Calculated properties

The band of the Ge-O stretch of OH bonded to Ge (3 modes per cell) at the reacting site before the step O-H* + MoO2Cl2 → O-MoO2Cl* + HCl on Ge(100)-(2×1) with 0.5 ML OH and 0.5 ML H (one of each on every dimer, OH all on one side of the row) (cell area 1.3 nm²) was studied in GGA-PBEsol, where its mean bond length ⟨r⟩ of the stretching bonds equals 1.822 angstrom.
Within GGA-PBEsol, the band of the antisymmetric deformation of CH3 bonded to C (mixed with the scissor of CH2 bonded to C and N; 4 modes per cell) at the reacting site after the step O-SiMe3* + SiH2(NEt2)2 → O-SiH2(NEt2)* + SiMe3(NEt2) (earlier: SiMe3(NMe2) binds at O-H and loses NMe2 as HNMe2) on α-cristobalite SiO2(101) with 4.9 single silanols per nm² (1.6 nm² cell) (remark: not checked against measurements; the product may have lower forms) is found to have an infrared band strength per cell for out-of-plane polarisation of 5.4 km/mol.
Within PBEsol on HSE06 geometries, F on O's site next to Mg on Ti's site in tetragonal SrTiO3 (I4/mcm) (charge 0, spin 1/2, on the O site with 4 Sr and 2 Ti at a mean 2.49 Å, about C1 symmetry, nucleus: Mg with 5 O at 1.99 to 2.04 Å and 1 F at 2.02 Å, part of the defect, 2.04 Å from the atom with the most spin) (remark: this charge is never the stable one; some of the distortion may be the host's own) is found to have a ²⁵Mg NQCC of 4.18 MHz and a ∫(ρ↑ − ρ↓) dV over the atom's Voronoi cell of -0.003 electrons.
Within LAK on r²SCAN geometries, cubic ZnS (F-43m) containing 4.0×10²⁰ cm⁻³ substitutional Cl on S sites (1.56% site fraction) (periodically doped with neutral impurities, r2SCAN cell parameters from before doping, excluding SOC) (remark: the same calculation in HSE06 missed its lab check) is found to have an ε_F − ε_v of 3.811 eV, an absorption-edge blueshift of 0.682 eV, a m*_opt (electrons) of 0.389 m_e and a plasma energy E_p without background dielectric screening of 1.19 eV.
the ring opening of adsorbed cyclo[C(CH3)N(CH3)SiN(CH3)] to SiN(C(CH3)(NCH3))(CH3)* on Co(0001) was studied in r²SCAN+rVV10//rev-vdW-DF2 (remark: the same calculation in rev-vdW-DF2 missed its lab check), where its E_TS − E_IS, with the adsorbed reactant as initial state equals 0.23 eV.
An In atom (with a share of the trapped electrons; neighbours O at 2.10, 2.19, 2.34 and 2.63 Å; nearest metal Zn at 2.86 Å; 2.0 Å from the defect) at an O vacancy with one H 3.1 Å away (charge -1; as H on metal; the missing O was bonded to 1 In, 2 Ga and 1 Zn; the metals nearest to the vacant site are Zn at 1.6 Å, In at 2.0 Å, Ga at 2.3 Å, In at 3.2 Å and Ga at 3.4 Å) in amorphous InGaZnO4 with a low mass density of 5.24 g cm⁻³ was studied in r2SCAN meta-GGA (remark: not checked against measurements; a learned potential made the glass; it may ionize in a larger cell; metals trap two of the electrons, and in HSE06 such forms are almost never as stable as charge +1; without the cell's charged background, about 0.2 eV higher per unit of positive charge; with the core hole its sign may differ), where its initial-state contribution to the In 1s binding energy shift from the average over In atoms in the defect-free film equals -0.25 eV and its In 1s binding energy shift in the initial-state approximation, relative to the same atom without the defect equals -0.22 eV.
Within HSE06 hybrid DFT, Cr in an interstitial position (Cr(i)) in InAl3P4 (P-43m) (chemically ordered alloy, elemental reservoirs (Δμ_i = 0 for all species)) (remark: a lower state may be missing; a hybrid suits this metal reservoir poorly; not checked against measurements) is found to have a defect formation enthalpy with the Fermi energy at midgap of 1.05 eV, a most stable charge state with the Fermi level at midgap of 1 e, a defect formation energy of the +2 charge state for E_F at the valence band edge of -0.38 eV, a defect formation energy of the +1 charge state for E_F at the valence band edge of -0.15 eV and a defect formation energy of the 0 charge state for E_F at the valence band edge of 2.19 eV.
Within HSE06 hybrid DFT, a Rh dopant on a Bi site (RhBi) in rhombohedral Bi2Te3 (remark: this method missed its lab check) is found to have a stable dopant charge state q (the only one) of 0.00 e.
An O atom (bonded to 3 Ga; 3.01 Å from the defect) at an O vacancy (charge 0; the missing O was bonded to 1 In, 1 Ga and 1 Zn; nearest metals In at 1.3 Å, Ga at 1.7 Å, Zn at 3.2 Å, In at 3.4 Å and Zn at 3.5 Å) in amorphous In-Ga-Zn oxide (In:Ga:Zn = 1:2:1) was studied in LAK on r²SCAN geometries (remark: such values missed their lab check; a learned potential made the glass; includes a lasting rearrangement of the glass), where its oxygen-17 quadrupolar coupling C_Q equals 6.05 MHz.
1H-WSe2 monolayer (free-standing) with two nearest-possible Se vacancies on opposite faces, plus one O atom was studied in rev-vdW-DF2 on r²SCAN+rVV10 geometries (remark: r2SCAN+rVV10 missed the one such barrier measured; bonds of the sheet break open; only between two bound sites, not for getting free; assumes that the spin changes freely; leaving the opening costs more; partly strain, at r2SCAN+rVV10's lattice constant), where its penetration barrier through the sheet from the landing site equals 1.74 eV.
Within r²SCAN-D4//ωB97X-D3(BJ), the gas-phase dissociative electron attachment e⁻ + CrO2H(NMe2) → CrO2H + NMe2⁻ (remark: not checked against measurements; the double hybrid and the other functionals disagree) is found to have a reaction threshold energy from thermochemistry at 0 K of 3.05 eV.
Within HISS, a pair made of a vacancy on the O sublattice and an Al dopant on a Ga site (VO–AlGa) in beta-Ga2O3 (C2/m) (with the Ga site 6-coordinated by O (⟨d⟩ = 2.00 Å) and the O site 4-coordinated by Ga (⟨d⟩ = 2.01 Å), net spin moment 0 μ_B at q = +2, 1 μ_B at q = +1, q = +1 metastable) (remark: one charge is never the lowest (negative U); it has rearranged away from the named sites; the pair isn't bound at some charges; the host also self-traps holes; such values missed their lab check) is found to have an emission linewidth at 0 K for hole capture by the +1 charge state of 0.56 eV.
Within r²SCAN with HSE06 band edges, Co on Zn's site in zinc-blende ZnS (F-43m) (with the pure elements as reservoirs) (remark: not checked against measurements) is found to have a defect formation enthalpy with the Fermi energy at midgap of 0.99 eV and a most stable charge state with the Fermi level at midgap of 0.00 e.
A pair made of a N dopant on an O site and a La dopant on a Zr site (NO–LaZr) in baddeleyite (ZrO2) (charge +3, spin 1/2, on the O site with 3 Zr at a mean 2.09 Å, about C1 symmetry, nucleus: O with 1 N at 1.36 Å and 3 Zr at 2.30 to 2.36 Å, 1.36 Å from the atom with the most spin) was studied in r²SCAN on HSE06 geometries (remark: in a test radical the isotropic part was over 25% off the all-electron value), where its ¹⁷O hyperfine coupling (A_xx + A_yy + A_zz)/3 equals -22.7 MHz and its axial component of the ¹⁷O hyperfine tensor, (A∥ − A_iso)/2 equals -23.7 MHz.
bond scission in SiH3N(CH3)2* to give N(CH3)2* and SiH3* on Si-terminated CoSi2(111) with a pre-existing Co adlayer of 5.4 atoms per nm² (surface cell area 1.12 nm²) was studied in optB88-vdW//rev-vdW-DF2 (remark: the same calculation in rev-vdW-DF2 missed its lab check on clean surfaces' barriers; it binds differently on the clean surface; the clean surface's value is doubtful), where its change in transition-state energy from the clean surface, with both energies relative to the gas equals -1.20 eV.
Within r2SCAN meta-GGA, As_Ga close to the Al2O3–GaAs(001) interface, GaAs As-terminated (5.2 Å deep in GaAs at the lower interface 2, As-terminated GaAs(001)/Al2O3, 4 As neighbours) (remark: one site in one model; the same calculation in HSE06 missed its lab check) is found to have a U_eff = E(q+1) + E(q−1) − 2E(q) at q = +1 of 0.34 eV.
Within r²SCAN+rVV10, ZnEt2 adsorbed on bare β-Si3N4(10-10) (undissociated, 0.76 molecules/nm²) (remark: at best metastable, as a reacted form is lower in r2SCAN+rVV10) is found to have a shortest adsorbate–surface Zn–N distance of 2.14 angstrom, a shortest adsorbate–surface H–Si distance of 1.68 angstrom, a largest C-H bond length change upon adsorption of 0.168 angstrom, a largest Zn-C bond length change upon adsorption of 0.139 angstrom and a maximum adsorption-induced C–C bond length change of -0.017 angstrom.
Within PBEsol ΔSCF on r²SCAN+rVV10 geometries, an N atom (in C8H18N2Ni; bonded to 2 C and Ni; one of 2 alike) of the adsorbed product of the step Si-H* + Ni(iPr-amd)2 → Si-Ni(iPr-amd)* + HiPr-amd (iPr-amd = N,N'-diisopropylacetamidinato) on Si(100)-(2×1), with one H on each dimer atom (coverage 0.85 per nm²) (remark: not checked against measurements; the product may have lower forms) is found to have a N 1s XPS peak shift in binding energy, referenced to N with 3 bonded H neighbours in NH3 vapour of -2.93 eV.
Within HSE06 on r²SCAN+rVV10 geometries, antipolar orthorhombic (Pbca) HfO2 with Sc on 12.5% of the cation sites and compensating vacancies on 3.12% of the O sites (clamped to the polar phase's (001) plane at +2% biaxial strain, in its own lowest orientation, one quasi-random Hf28Sc4O62 cell) (remark: not checked against measurements) is found to have a computed energy gap (counting any defect levels) of 5.31 eV.
the elementary step Mo(NH3)P* → MoP* + NH3* on the Mo/N termination of β-Mo2N(001) was studied in RPBE//rev-vdW-DF2, where its E_TS − E_IS, with the adsorbed reactant as initial state equals 0.97 eV.
Sc solute in TaN (P-62m) (rich limits from the elemental reference phases or the onset of spontaneous vacancy formation, neglecting secondary compound phases) was studied in r2SCAN meta-GGA (remark: this method missed its lab check; may not be converged with the cell's size; this route is in doubt), where its Q (V_Ta mechanism, equilibrium, Ta-rich, from the most stable site) equals 7.03 eV and its equilibrium activation energy Q for diffusion via Ta vacancies in the N-rich limit, measured from its lowest-energy site equals 4.33 eV.
An In dopant on a Si site (InSi) in TiSi (Pnma) (rich limits from the elemental reference phases or the onset of spontaneous vacancy formation, neglecting secondary compound phases) was studied in optB86b-vdW on r²SCAN geometries (remark: not checked against measurements), where its dissolution energy of In from bulk In (Ti-rich) equals 0.74 eV and its dissolution energy of In from bulk In (Si-rich) equals 2.28 eV.
Within GGA-PBEsol, atomic chlorine adsorbed on the (111) surface of Rh (Fm-3m) (step-bound Cl* with 2 Rh of the edge row in its first shell, 1 Cl* per 8.0 Å of close-packed B step (triangular microfacet), unreconstructed vicinal (332), 12.3 Å terraces) is found to have a Δz above the unrelaxed step-edge atoms of 1.59 angstrom, an in-plane offset Δx from the unrelaxed step edge in the step-down direction of 0.81 angstrom and a d_min(Cl-Rh) of 2.31 angstrom.
An O atom (bonded to 3 In at 2.08 to 2.24 Å) in amorphous In-Ga oxide (In:Ga = 3:1) (defect-free, quenched sample 6) was studied in r²SCAN with semicore states (remark: such values missed their lab check; a learned potential made the glass), where its oxygen-17 quadrupolar coupling C_Q equals 4.97 MHz.